Task: estimate the HSE06 on r²SCAN geometries result for a Ga atom (bonded to 5 O at 1.90 to 2.03 Å) in a-InGaZnO4 cooled at a rate of 270 × 10¹² K/s (defect-free, quenched sample 1) (remark: such values missed their lab check; a learned potential made the glass).
Answer: ⁷¹Ga quadrupole coupling C_Q (eQV_zz/h) 8.4 MHz